DFT results

RPA@r²SCAN run on aluminum phosphate (Cmmm, orthorhombic) finished: E_f = -2.57 eV/atom; vs observed: AlPO4 (phase not stated): formation enthalpy -1733.8 kJ/mol (single crystal, 298 K)
MACE-MPA-0 (machine-learned potential) run on MgY2Ag (P4/mmm, tetragonal) finished: bulk modulus = 50 GPa
GGA-PBEsol run on CsLiI2 (Immm) finished: εs = 7.2
SCAN+rVV10 run on TiSnPtSe6 (P312), at 3 GPa finished: V/N = 22.2 Å³/atom
HSE run on ZrNb2Si2C5 (P3m1, trigonal) finished: calculated band gap Eg = 0.00 eV
r²SCAN run on molybdenum diphosphide (Cmc21, orthorhombic), -1.5% uniaxial strain along [100] finished: longest Mo bond length in the first coordination shell = 2.510 angstrom, strain averaged over the two transverse directions = 0.319 %
N12 run on YZrZnCd (I4/mmm, tetragonal) finished: E_f = -0.18 eV/atom
DFT-LDA run on Nb4Ta3Mo2 (P-3m1, trigonal) finished: density of states within about 0.2 eV of the Fermi energy = 1.035 states/eV per atom